Computed values

Crystal & Space group & System & Functional & Result \\
\hline
rhombohedral titanium niobium nitride Ti7NbN8 & R-3m, #166 & hydrogen substituting for nitrogen (site 2 of 4), 4.17% H doping & DFT-r2SCAN & density of states within about 0.4 eV of the Fermi level 0.405 states/eV per atom \\
hexagonal Ru-Pt compound Ru4Pt & P63/mmc, #194 & - & DFT-r2SCAN & theoretical band gap 0.00 eV \\
hexagonal Rh-Cu compound Rh3Cu & P-6m2, #187 & (11-20) slab, slab thickness = 6.7 Å & DFT-r2SCAN & work function 4.61 eV \\
trigonal Ga4In4S3Se5 & P3m1, #156 & neutral sulfur antisite on the selenium site (site 1 of 5), supercell size: 48 atoms & r²SCAN+D3(BJ) & mean outward shift of the defect site's first shell of neighbours -0.039 Å; largest shift of a host atom 0.042 Å \\